Computed values

Within transition-state theory on optB88-vdW//r²SCAN+rVV10, the reaction Hf(NEtMe)4 → Hf(NEtMe)3* + NEtMe* (with further changes of bonds, opening one of the surface's Si-O bonds; Hf(NEtMe)4 = tetrakis(ethylmethylamido)hafnium) on dried amorphous SiO2, with strained, exposed Si and 1.4 free OH per nm² (1.45 nm² cell, gas at 10 Pa) (remark: r2SCAN+rVV10 missed its lab check on sticking probabilities; a higher saddle may lie on the way; an upper limit; no saddle was found; one patch of a glass that a learned potential made; other bonds change too; the slab has a lower form) is found to have a log10 of the net rate per site in s⁻¹ at 150 °C, ignoring competing reactions of 4.1, a log10 of the net rate per site in s⁻¹ at 250 °C, ignoring competing reactions of 4.1, a log10 of the net rate per site in s⁻¹ at 350 °C, ignoring competing reactions of 4.0 and a log10 of the net rate per site in s⁻¹ at 450 °C, ignoring competing reactions of 4.0.